- Cr3Se8 (space group R-3): r²SCAN volume 20.9 Å³/atom
- iron(II) selenate (space group Cmcm): HSE volume 12.8 Å³/atom